Crystal; System; Method; Remark; Result
hexagonal ZnO (P63mc) in which S substitutes for 1.39% of the O (dopant concentration 5.9×10²⁰ cm⁻³); periodically repeated neutral dopants, lattice constants fixed at the undoped r2SCAN values, no SOC; LAK on r²SCAN geometries; not checked against measurements; "doping-induced valence band edge shift (aligned at the host cores) 0.024 eV; spectral weight retained by the valence band edge 97 %; S character of the VBM 2.8 %; CBM shift upon doping, with host-core alignment 0.053 eV; unfolded spectral weight of the conduction band minimum 99 %; sulfur character of the conduction band edge 0.7 %"
diamond cubic silicon; pair made of interstitial C and a substitutional Zn impurity (Cᵢ–Zn_Si), spin state with total moment 1 μB for defect charge -1 and 0 μB for defect charge -2, metastable form of the defect at charge -1; HSE06; the same atoms are lower as another defect; "mass-weighted atomic displacement between the relaxed -1 and -2 charge states 0.93 amu^½ Å; maximum atomic displacement between charge states -1 and -2 0.10 Å"